DFT results

Q: What does r2SCAN+rVV10 give for Ca-doped wurtzite ZnS with Ca on 16.7% of cation sites (unstressed, disorder represented by a single Zn40Ca8S48 quasirandom cell)?
A: The effective coordination number (ECN) of Zn is 4.0, the average bond distance of Zn to its bonded neighbors is 2.341 Å, the effective coordination number (ECN) of Ca is 4.1, the average bond distance of Ca to its bonded neighbors is 2.669 Å, the effective coordination number (ECN) of S is 3.7 and the average bond distance of S to its bonded neighbors is 2.364 Å.